Calculated properties

DFT (PBE) predicts that PtPdNi2Si3Ge [Pm] (remark: doubtful: it includes the strain energy of another functional's geometry) has an enthalpy of mixing ΔH_mix from the Pm end members PtPdNi2Ge4 and PtPdNi2Si4 of 2.465 meV per atom.